Calculated properties

PBEsol ΔSCF on r2SCAN+rVV10 geometries predicts that an O atom (in Cl2H2MoNO; bonded to Mo) of the adsorbed product of the step O-MoOCl3* + NH3 → O-MoOCl2(NH2)* + HCl (earlier: MoOCl4 binds at O-H and loses Cl as HCl) on (101) face of alpha-cristobalite SiO$_{2}$ carrying 4.9 hydroxyls per square nanometre as single silanols (surface coverage 0.61 nm⁻²) (remark: not checked against measurements; the product may have lower forms) has an O 1s core-level shift with respect to Mo-bound O in gaseous MoOCl$_{4}$ of -1.06 eV.
RPBE on rescaled r2SCAN geometries predicts that a freestanding 0.46-nm-diameter nanowire oriented along the [110] direction of PtAl [P2$_{1}$3] (8-atom Al$_{4}$Pt$_{4}$ repeat unit) (remark: partly reconstructed from the ideal cut) has an electronic DOS per atom at the Fermi energy (smearing applied, Fermi energy in the bandgap) of 0.0106 states/(eV atom).
PBEsol + defect scattering theory gives MoSi2 [I4/mmm] (remark: not checked against measurements; only the initial slope, as a whole at.% may add far less) a residual resistivity per at.% excess Si in the dilute limit, with Mo vacancies as the compensating defect of 134 μΩ-cm.
DD-PBE0 on r2SCAN geometries gives a single interstitial Sb atom in a-Si$_{2}$N$_{2}$O (defect charge +3, E$_{F}$ at mid-gap, mean over cells (lowest-energy site in each)) (remark: not checked against measurements; a learned potential made the glass; the guest binds to a flaw of the glass in some cells) a dissolution energy with respect to a free Sb atom of 3.13 eV.
r2SCAN+rVV10 predicts that a Mo atom (bonded to 6 C) of intact adsorbed Mo(CO)6 on fluorinated monoclinic HfO2(-111), with 18.3 F per nm² (coverage 0.76 per nm²) (remark: the surface is metastable, as it has a lower form; a bond of the surface opens) has a length of the shortest molybdenum–carbon bond of 1.99 angstrom, a maximum bond distance r$_{max}$(Mo–C) of 2.08 angstrom and a Δz above the uppermost heavy atom of the adsorbate-free surface of 2.8 angstrom.
HSE gives a near-interface Si vacancy in a pseudomorphic Si$_{0.75}$Ge$_{0.25}$/Si(001) heterostructure (depth 2.1 Å in Si$_{0.75}$Ge$_{0.25}$ from interface 1, 4 Si nearest neighbours) (remark: one site in one model; one charge is only metastable; a nearby site is lower; a lower state of another sort isn't counted; this method missed its lab check) a defect transition level above the valence band of Si$_{0.75}$Ge$_{0.25}$ for charge +2 → +1, without lattice relaxation after the transition of -0.07 eV, a Franck-Condon relaxation energy in charge state +1 after the vertical transition from +2 of 0.16 eV and a mass-weighted distortion ΔQ (+2/+1) of 3.4 amu^½ Å.
r2SCAN+rVV10 predicts that the reaction [C5H7O2]* + MoO2Cl2 → Cl* + [C5H7O2]MoO2Cl at a full inhibitor layer of acetylacetone (enol) (bound by Hacac + NH2* → C5H7O2* + NH3; 3.4 per nm²) on amorphous Si$_{3}$N$_{4}$ film surface with NH$_{2}$ and NH site densities of 4.3 and 4.3 nm⁻², respectively (1.16 nm² periodic slab model) (remark: one patch of a glass that a learned potential made; the slab has a lower form) has a transition-state Mo–O distance (reacting atoms) of 2.38 angstrom, a transition-state Cl–Si distance (reacting atoms) of 2.37 angstrom, a transition-state Mo–Cl distance (reacting atoms) of 2.47 angstrom and a transition-state O–Si distance (reacting atoms) of 2.31 angstrom.
HSE gives P on O's site in MgO [Fm-3m] (net spin 2 μB at charge +1 and 1 μB at charge 0) a total mass-weighted distortion ΔQ (+1/0) of 1.49 amu^½ Å and a maximum displacement of any atom between the q = +1 and q = 0 geometries of 0.12 angstrom.